DFT results

At the PBEsol level, Zr2N2S (space group P-3m1) ((11-20) biaxial strain, ε = -2.4%) shows a strain normal to the (11-20) plane of 2.212 %.
At the r²SCAN level, ordered Mg0.5Zn0.5Fe2O4 (space group R3m) shows a net moment of 0.7 μB/atom. Experiment gives Mg0.5Zn0.5Fe2O4 (alloy, Fd-3m) a saturation moment per atom of 0.7 μB.
According to PBE, ordered Sc0.5In0.25Al0.25N (space group R-3m) (remark: doubtful: it includes the strain energy of another functional's geometry) has an energy of formation of -1.1 eV/atom.
At the r²SCAN level, an isolated sheet of ScSbSeTe2 (under an in-plane biaxial strain of +4%) (remark: without LO-TO splitting) shows a top optical phonon of 227 cm-1.
At the PBEsol level, Ca4PSbO (space group I4mm) ((001) biaxial strain, ε = +0.8%) shows a theoretical smallest direct gap of 1.255 eV.
At the MACE-MPA-0 (machine-learned potential) level, SrCaHf2O6 (space group P4/mmm) (remark: without LO-TO splitting) shows a top optical phonon of 825 cm-1.
At the PBEsol level, V5HfCN5 (space group P3m1) shows a density of states within about 0.4 eV of the Fermi level of 0.705 states/eV per atom.
At the PBEsol level, YBi2O4Cl (space group P4/mmm) ((110) biaxial strain, ε = +1.5%) shows a static permittivity of 28.
According to rev-vdW-DF2, Sn5MgSe6 (space group P4mm) has an energy of formation of -0.4 eV/atom.
According to LAK, tetragonal WSi2 (remark: doubtful: it includes the strain energy of another functional's geometry) has an energy of formation of -0.2 eV/atom. Measurements on it find a formation enthalpy of -22.168 kcal/mol, or -0.32043 eV/atom (298 K).
At the PW91 level, ordered Ta0.5Nb0.5C (space group R-3m) (uniaxial ε_[0001] = +2.25%, ε⊥ = 0) shows a density of states within about 0.2 eV of the Fermi level of 0.345 states/eV per atom and a mean Fermi velocity of 7.364 10⁵ m/s.
At the EAM (force field) level, hcp Ag (space group P63/mmc) shows a bulk modulus of 103 GPa. Experimentally, Ag (Fm-3m) has a bulk modulus of 100.7 GPa (298 K, isothermal).